## O₆SZn₇ [P2₁, monoclinic]
DFT-r2SCAN results
shear modulus: 41 GPa
Young's modulus: 112 GPa